{"compound": "antifluorite Li2Se", "method": "r²SCAN", "conduction-band effective mass [m_0]": 0.37}
{"compound": "WSeTe", "system": "freestanding sheet, -2% in-plane biaxial strain", "method": "r²SCAN+D3(BJ)", "conduction-band effective mass [m_0]": 0.51}
{"compound": "GeBiSb3S7", "space_group": "P3m1, No. 156", "method": "rev-vdW-DF2", "conduction-band effective mass [m_0]": 0.23}
{"compound": "GaPSe4", "space_group": "I-4, No. 82", "system": "ε_biax = -2.4% in the (001) plane", "method": "RPBE", "conduction-band effective mass [m_0]": 1.17}
{"compound": "InGaCdO4", "space_group": "R3m, No. 160", "system": "+2.25% shear deformation between [1-100] and [11-20]", "method": "PBE+D3(BJ)", "remark": "doubtful: differences from other cells or methods may come from unequal k-meshes, smearings or other settings", "conduction-band effective mass [m_0]": 0.14}
{"compound": "HfSi2N4", "space_group": "P21/m", "system": "on the lattice of GeSi2N4", "method": "GGA-PBEsol", "remark": "doubtful", "conduction-band effective mass [m_0]": 1.11}
{"compound": "PbSnI4", "space_group": "R-3m, No. 166", "method": "LDA (VWN)", "conduction-band effective mass [m_0]": 0.31}
{"compound": "YScAlInN4", "space_group": "Cm, No. 8", "system": "-1.2% [001] uniaxial strain", "method": "GGA-PBE", "conduction-band effective mass [m_0]": 0.43}
{"compound": "Ga2AlAs3", "space_group": "P3m1, No. 156", "system": "ε_biax = -1.2% in the (0001) plane", "method": "PBEsol+D3(BJ)", "conduction-band effective mass [m_0]": 0.06}
{"compound": "Rb2ScAgCl6", "space_group": "P4/mmm", "method": "GGA-PBEsol", "remark": "doubtful", "conduction-band effective mass [m_0]": 3.57}
{"compound": "SnPtS4", "space_group": "C2/m, No. 12", "system": "under biaxial strain of +3% in the (001) plane, other dimensions fixed", "method": "optB88-vdW", "conduction-band effective mass [m_0]": 0.46}
{"compound": "GeSi4C5", "space_group": "I-4m2, No. 119", "method": "GGA-PBEsol", "remark": "doubtful", "conduction-band effective mass [m_0]": 0.29}